Calculated properties

We ran r²SCAN+rVV10 on RuMoBr6 [P42/m] and found that its formation energy from the elements is -0.57 eV per atom.
We ran r²SCAN+U on K3Mn2Sb3O12 [P1] and found that its formation energy from the elements is -1.86 eV per atom.
We ran r²SCAN on half-Heusler LiMgP [F-43m] and found that its formation energy from the elements is -0.91 eV per atom.
When TiNi6Ga [P4/mmm] is calculated with r²SCAN, the formation energy from the elements is -0.38 eV per atom.
As measured, B3O3F3 (phase not stated) has a formation enthalpy of -2454 kJ/mol (298.15 K, solution calorimetry). We ran r²SCAN on BOF [Pmn21] and found that its formation energy from the elements is -2.72 eV per atom.
When ErAl3C3 [Pnma] is calculated with r²SCAN, the formation energy from the elements is -0.47 eV per atom.
We ran GGA-PBE on Cs3HgI5 [I4/mcm] and found that its formation energy from the elements is -1.17 eV per atom.
We ran r²SCAN on Cs2Hg2I5Br [P1] (no spin) and found that its formation energy from the elements is -0.98 eV per atom.
We ran r²SCAN+U on Rb3Mn2Pd2F12 [Cm] and found that its formation energy from the elements is -2.51 eV per atom.
When MgNi3InSe2 [R-3m] is calculated with r²SCAN, the formation energy from the elements is -0.46 eV per atom.
We ran r²SCAN on Ba3In2P4 [Pnnm] and found that its formation energy from the elements is -1.02 eV per atom.
When Be(BF4)F [P63mc] is calculated with r²SCAN, the formation energy from the elements is -3.19 eV per atom.
We ran r²SCAN+rVV10 on RbHgScF6 [Pmmm] and found that its formation energy from the elements is -3.08 eV per atom.
When Eu(OH)2 [P-3m1] is calculated with r²SCAN+rVV10, the formation energy from the elements is -1.94 eV per atom.
We ran r²SCAN+U on Sr2Co2O5 [Cmmm] and found that its formation energy from the elements is -2.06 eV per atom.
When LiZr2Sb3 [P-4m2] is calculated with r²SCAN, the formation energy from the elements is -0.63 eV per atom.
We ran r²SCAN+rVV10 on MnNi2P2 [P-4m2] and found that its formation energy from the elements is -0.39 eV per atom.
We ran r²SCAN+rVV10 on Ac6PtI10 [P-1] and found that its formation energy from the elements is -1.59 eV per atom.
We ran r²SCAN on Au2Sn2Bi [P63/mmc] and found that its formation energy from the elements is -0.06 eV per atom.
We ran r²SCAN+rVV10 on Rb6As2Te7 [P-1] and found that its formation energy from the elements is -0.82 eV per atom.
When Ba2CaReO6 [I4/m] is calculated with GGA-PBE, the formation energy from the elements is -2.53 eV per atom.
We ran r²SCAN on NaPdAs [Cmcm] and found that its formation energy from the elements is -0.56 eV per atom.
Measurements on SrTiO3 (Pm-3m) find a formation enthalpy of -1672.4 kJ/mol, or -3.4666 eV/atom (298 K). When SrTiO3 [I4cm] is calculated with r²SCAN, the formation energy from the elements is -3.45 eV per atom.
We ran GGA-PBE on NpIr2Si2 [I4/mmm] and found that its formation energy from the elements is -0.76 eV per atom.